DFT results

r2SCAN molecular dynamics predicts that the recoil ejection of F from the surface of a-InGaZnO4 dosed with 6.0 HF per nm², starting from the bare surface (θ = 0° kick along the outward normal to F, 6.129 eV, anchored by 1 F-Zn and 1 F-In bonds, 0.38 Å below the highest atom, 1.16 nm² cell, 0 K, single trajectory) (remark: the fragment may still share charge with the slab where its flight was stopped; a learned potential made the glass) has a potential energy gain after 65.42 fs of 4.21 eV.

r2SCAN molecular dynamics predicts that the recoil ejection of SiCl2 from the surface of α-quartz SiO2(0001) with 9.7 geminal silanols per nm² and 6.3 per nm² of OH replaced by chlorine (27.9 eV of recoil energy imparted along the outward normal to the entire SiCl2 moiety, attached via 2 Si–O bonds with its Si lying 3.86 Å beneath the topmost atom, 1.44 nm² simulation cell, 0 K, single run) has a potential energy gain after 66.77 fs of 15.43 eV and a potential energy gain after 80.27 fs of 15.67 eV.